HSE06 run on F on O's site in amorphous InGaZnO4 of low density (5.53 g/cm³), at an O site originally bonded to Ga at 1.81 Å, Zn at 1.92 Å, In at 2.13 Å (remark: a learned potential made the glass; not checked against measurements; one site in one model) finished: Fermi level, counted upwards from the conduction band minimum, at which the ion takes two electrons and parts into a neutral O vacancy and a distant ion (charge +1) = 0.12 eV
DD-PBE0 on HSE06 geometries run on monoclinic HfO2, complex of a Li interstitial defect and substitutional Si on the Hf site, charge 0, spin 1/2, about C1 symmetry, nucleus: O with 1 Li at 1.90 Å and 3 Hf at 2.12 to 2.21 Å, 2.73 Å from the atom with the most spin (remark: this charge is never the stable one) finished: ¹⁷O Fermi contact term = -20.1 MHz, axial component of the ¹⁷O hyperfine tensor, (A∥ − A_iso)/2 = -4.54 MHz, e²qQ/h for ¹⁷O = 1.03 MHz, ∫(ρ↑ − ρ↓) dV over the atom's Voronoi cell = 0.034 electrons
harmonic transition-state theory on r2SCAN+rVV10//rev-vdW-DF2 run on the reaction SiFI* → SiI* + F* on Si-terminated Mo5Si3(110) (remark: the same calculation in rev-vdW-DF2 missed its lab check on barriers) finished: lg(k_fwd/s⁻¹) at 200 °C = 2.8, lg(k_fwd/s⁻¹) at 300 °C = 4.5, lg(k_fwd/s⁻¹) at 400 °C = 5.7, lg(k_rev/s⁻¹) at 300 °C, site-normalised, unit coverages = 7.1
HSE06 run on cubic Mg3CdTe4 (P-43m, #215), substitutional K on the Cd site, chemically ordered alloy (remark: not converged with the cell's size; a lower state may be missing; not checked against measurements) finished: zero-phonon line for electron capture in charge state 0 = 2.21 eV, relaxation energy for electron capture in charge state 0 = 0.30 eV, average phonon energy ⟨ħω⟩ for electron trapping at a defect of charge 0 = 23 meV, classical activation energy for non-radiative electron capture by a centre of charge 0 = 3.04 eV, PL peak position for radiative electron capture by the 0 charge state = 1.91 eV, emission FWHM at 300 K for electron capture in charge state 0 = 0.30 eV
HSE06 on r2SCAN+rVV10 geometries run on a bilayer of SnSSe (S-Sn-Se from the bottom) on ZrS2 in AbC AcB stacking, sites lettered from the bottom, anions in capitals, strained to a common lattice (remark: not checked against measurements) finished: calculated band gap = 1.65 eV
BEEF-vdW on rev-vdW-DF2 geometries run on unmodified ZrO2(001) in the monoclinic phase, ordered monolayer of the alcohol C12H26O (R-OH → RO* + H*, R = dodecyl, H* on a surface anion), 2.48 molecules/nm², 2 per cell (remark: this kind of calculation missed its lab check; such changes were mostly too negative; the surface may rebuild to a lower form; includes a rearrangement of the surface) finished: vacuum level shift ΔE_vac on coating, excluding band bending = -0.79 eV
HSE06 run on cubic La2O3 (Ia-3), interstitial Ti (remark: a lower state may be missing; a further charge may be stable; this method missed its lab check) finished: highest stable defect charge state = 4 e, lowest stable net charge = 0.00 e
r2SCAN run on cubic Ta (Im-3m, #229), dissolved Be (remark: this method missed its lab check on differences between solutes) finished: equilibrium vacancy-mechanism diffusion activation energy Q, measured from its lowest-energy site = 3.62 eV
r2SCAN+rVV10 run on isolated S atom on free-standing 1L h-BN with a hexagonal six-atom pore whose 6 rim atoms are each bonded to one H, at the penetration transition state (remark: bonds of the sheet break open) finished: energy penalty for distortion of the host sheet = 6.10 eV, total magnetization = 0.00 Bohr magnetons
PBEsol run on (0001) surface of β-Si3N4 bearing 6.0 OH and 6.0 NH per square nanometer, band of the bend of OH bonded to Si (3 modes per cell) at the reacting site after the step O-H* + Hf(NMe2)4 → O-Hf(NMe2)3* + HNMe2, cell area 1.5 nm² (remark: not checked against measurements; the product may have lower forms; rough, from few k-points) finished: per-cell infrared absorption intensity summed over x and y in the surface plane = 240 km/mol
r2SCAN with semicore states run on amorphous In-Ga mixed oxide with a molar In-to-Ga ratio of 1:5, In atom (bonded to 6 O at 2.07 to 2.55 Å), quenched sample no. 5, free of defects (remark: such values missed their lab check, which had only other elements; a learned potential made the glass) finished: ¹¹⁵In quadrupolar coupling constant C_Q = -272 MHz
r2SCAN run on amorphous In-Zn mixed oxide with a molar In-to-Zn ratio of 2:1, In atom (with a share of the trapped electrons; neighbours O at 2.18, 2.19, 2.24 and 2.33 Å; nearest metal In at 3.14 Å; 2.86 Å from the defect) at interstitial H (charge -1; as a hydroxyl; nearest metals Zn at 2.3 Å, In at 2.5 Å, In at 2.7 Å, In at 2.8 Å and In at 2.9 Å) (remark: a learned potential made the glass; it may ionize in a larger cell; metals trap two of the electrons, and in HSE06 such forms are almost never as stable as charge +1) finished: s-electron gain inside the atomic sphere vs. the same atom with no defect = 0.11
harmonic transition-state theory on rev-vdW-DF2 run on loss of one H atom from adsorbed CH3OH to the Ir(111) surface, leaving CH3O* and H*, at a chlorine precoverage of 7.8 atoms per nm², surface cell area 1.03 nm² (remark: this method missed its lab check on clean surfaces' barriers; the layer rearranges into a higher form than its reference, and a lower one may exist; the search may have missed a lower arrangement of the layer) finished: lg(k_fwd/s⁻¹) at 200 °C = -0.6, lg(k_fwd/s⁻¹) at 300 °C = 1.8, lg(k_fwd/s⁻¹) at 400 °C = 3.4, lg(k_rev/s⁻¹) at 300 °C, site-normalised, unit coverages = 9.4, common logarithm of the reaction probability per surface collision from the gas phase at 300 °C, layer blocking not included = -10.8
PBEsol on HSE06 geometries run on HfZrO4 (Pc, #7), complex of substitutional Ta on the Hf site and substitutional Al on the Zr site, polar orthorhombic phase, Hf and Zr in alternate (001) planes, charge -1, spin 1/2, about C1 symmetry, nucleus: O with 2 Zr at 2.03 to 2.17 Å and 1 Hf at 2.11 Å, 3.58 Å from the atom with the most spin finished: ¹⁷O Fermi contact term = -6.68 MHz, axial component of the ¹⁷O hyperfine tensor, (A∥ − A_iso)/2 = -0.92 MHz, e²qQ/h for ¹⁷O = 1.25 MHz, ∫(ρ↑ − ρ↓) dV over the atom's Voronoi cell = 0.012 electrons
G0W0@ωB97X-D3(BJ)//ωB97X-D3(BJ) run on gaseous RuOF2, name: difluorooxoruthenium (remark: not checked against measurements) finished: binding energy of the occupied level numbered 7 from the HOMO, degenerate sets counted once = 16.7 eV, binding energy of the occupied level numbered 8 from the HOMO, degenerate sets counted once = 17.6 eV, binding energy of the occupied level numbered 9 from the HOMO, degenerate sets counted once = 17.6 eV, binding energy of the occupied level numbered 10 from the HOMO, degenerate sets counted once = 31.3 eV, binding energy of the occupied level numbered 11 from the HOMO, degenerate sets counted once = 35.8 eV
HSE06-D3(BJ)//r2SCAN+rVV10 run on adsorbate-free In0.5Ga0.5As(110), etch step CH3Cl(g) → CH3 (on 1 As) + Cl (on 1 In) (CH3Cl breaking its C-Cl bond), 1.46 nm² surface cell (remark: not checked against measurements; the alloy is an ordered stand-in) finished: initial-state adsorption energy Ead (negative for binding) = -0.61 eV, E(product) − E(separated reactants) = -1.52 eV